Computed values

Within SevenNet-l3i5 (machine-learned potential), SrBaICl$_3$ (#160) is found to have an isotropic shear modulus μ (Hill approximation) of 6.47 GPa, a modulus of elasticity (Hill average) of 17.13 GPa, a frequency of the highest optical mode at Γ in the computed cell of 177.4 cm-1, a Voigt-Reuss-Hill Poisson ratio ν$_{VRH}$ of 0.325, a longitudinal wave speed c$_L$ in a polycrystal of 2.678 km s⁻¹ and a v$_t$ (polycrystal) of 1.365 km s⁻¹.